Calculated properties

Calculations on the neutral tin vacancy in ordered Si0.5Ge0.25Sn0.25 in R3m (52-atom supercell, referenced to the pure elements) with MACE-MPA-0 (machine-learned potential) yield a formation energy of 1.1 eV. Calculations on the (11-20) surface of Ga2PAs in P3m1 (5.9 Å film) with GGA-PBEsol yield an electron affinity of 4.6 eV. With GGA-PBEsol, we obtain for kesterite CZTSe in I-4 a density of 5.727 g/cm³, a mean distance to the nearest neighbour of 2.423 Å, a lattice constant a of 5.666 Å, a lattice constant c of 11.32 Å and a mean distance from Se to its 4 nearest neighbours of 2.456 Å. When it is measured, the density is 5.68 g/cm³ (tetragonal, experimental) and a = 5.696, c = 11.385 Å (powder, XRD). With r2SCAN+rVV10, we obtain for a neutral B vacancy (site 3 of 12) in GaB6As in C2 (32-atom cell) a density of states within about 0.4 eV of the Fermi level of 0.105 states/eV per atom.